{"formula": "hydroxylated (101) surface of α-cristobalite SiO2, 4.9 OH nm⁻², all single silanols", "case": "reaction O-VO(OiPr)2* + H → O-VO(OiPr)(OCMe2)* + H2 (hydrogen abstraction by a radical; following O-H* + VO(OiPr)3 → O-VO(OiPr)2* + iPrOH; the grafted V is bonded to one O of the surface), surface supercell of 1.63 nm²", "xc": "rev-vdW-DF2//r2SCAN+rVV10", "remark": "not checked against measurements", "forward reaction barrier from the adsorbed state [eV]": -0.03, "apparent barrier referenced to separated reactants [eV]": -0.09, "reverse activation energy from the adsorbed products [eV]": 1.14, "energetic span of the reaction path, desorption included (largest rise from any state to a later one) [eV]": 0.05}